Simulation summary

r²SCAN run on zinc telluride (ZnTe), zinc-site silicon, charge q = 0, off-site relaxation of Si, quasi-interstitial beside the vacant site finished: length of each of the 3 shortest Si–Te contacts, counting neighbors of Si and of its unrelaxed position = 2.68 Å, k_stretch(Si–Te) for the 3 nearest Te neighbouring Si or its starting site = 3.8 eV/Å², length of each of the 3 shortest Si–Zn contacts, counting neighbors of Si and of its unrelaxed position = 3.11 Å, k_stretch(Si–Zn) for the 3 nearest Zn neighbouring Si or its starting site = 0.6 eV/Å², 4th shortest Si···Te contact distance among Te atoms adjacent to Si or to its initial position = 4.25 Å, k_stretch(Si–Te) for the 4th closest Te to Si among those adjacent to it or to its initial site = 0.1 eV/Å²